We ran r²SCAN+rVV10 on C2H6KO6P (P21/c) and found that its V/N is 10.2 A^3/atom.